First-principles data

According to PET-OMat-S (machine-learned potential), tetragonal Li4CuSi (P4/mmm) (remark: doubtful: the cell is unstable against strain in DFT) has a C11 of 8.72 GPa, a C12 of 33.05 GPa, a C13 of 20.99 GPa, a C33 of 34.29 GPa and a C44 of 14.85 GPa.
At the PBEsol level, Ta2GeB (P63/mmc) (remark: without LO-TO splitting) shows a highest optical phonon frequency at Γ of 668 cm⁻¹.
According to r²SCAN+D3(BJ), monoclinic ScSbSe3 (P2_1/m) has a lowest optical phonon frequency at Γ (imaginary shown as negative) of 52.05 cm⁻¹.
According to CAM-B3LYP+SOC, Pb2CdSe2Te (P-3m1) has a computed minimum vertical band gap of 2.790 eV.